With PBEsol on r²SCAN+rVV10 geometries, we obtain for an isolated slab with 5 metal-atom layers built from bulk ferroelectric Pca21 Hf<sub>0.5</sub>Zr<sub>0.5</sub>O<sub>2</sub> in the (111) orientation (polar axis c, Hf and Zr in alternate planes, at -1.5% biaxial strain, with 1 × (OH⁻ added on the positive face and H⁺ added on the negative face) per 44 Å² cell) (remark: not checked against measurements; sensitive to the arrangement of H) a vacuum level at the polarization's positive face minus that at its negative face of 0.38 eV.

Calculations on an isolated slab with 8 metal-atom layers built from bulk ferroelectric Pca21 HfO<sub>2</sub> in the (101) orientation (c as polar axis, peroxo groups on both surfaces from 3 additional O per 36 Å² on each) with r²SCAN+rVV10 (remark: not checked against measurements; it may have no barrier to the lower form; only metastable) yield a vacuum level at the polarization's positive face minus that at its negative face of -2.88 eV and a change in ionisation energy from the bare film (from the bulk band edge, mean of both faces) of 1.21 eV.